Task: estimate the r²SCAN+rVV10 result for a surface Al atom (bonded to H and 3 O; 0.6 Å above the adsorbate-free surface's top heavy atom) beside the adsorbed product of the step H2 → H* + H* (H2 dissociates at a bond to H) on clean α-Al2O3(0001) surface (coverage = 0.73/nm2) (remark: the product may have lower forms).
Answer: bond length Al-H 1.58 Å, shortest bond length Al-O 1.74 Å and longest bond length Al-O 1.90 Å